Computed values

Within HSE06+D3, a 2D sheet of Zr2S3Se (No. 31) (1 monolayer) is found to have a mean distance to the nearest neighbour of 2.576 Å, a height between the outermost atoms of 3.043 Å, a lattice constant a of 3.695 Å and a lattice constant b of 6.397 Å.
SrRh2O6 (No. 162) was studied in DFT-PBEsol, where its net moment equals 0.13 μB/atom.
A neutral C vacancy (next to 3 Mo and 3 Ta) in TaNbMo2C2 (P3m1) (24-atom cell, from the pure elements) was studied in r²SCAN+SOC, where its defect formation energy equals 2.57 eV.
The neutral V_{O} defect (site 1 of 2) in Tl2Cr2PbO8 (No. 166) (26-atom supercell) was studied in DFT-HSE06, where its calculated widest gap near the Fermi level equals 1.306 eV, its calculated gap between filled and empty levels equals 0.000 eV, its net spin moment of the cell equals 2 μB and its largest spin moment on one atom equals 2.220 μB.